MgHgTe10 (C2/m) by DFT (PBEsol) => mean atomic volume 31.5 Å^3/atom